Computed values

* Hf2SnS4Se2 (space group P3m1): HSE06+D3(BJ) calculated E_g (direct) 2.103 eV, 50th-percentile optical transition energy 5.702 eV
* monoclinic HfTa₂Pt₂S₁₀ (space group C2/m, no. 12), at p = 1.5 GPa: r2SCAN+D3(BJ) calculated electronic band gap 0.0 eV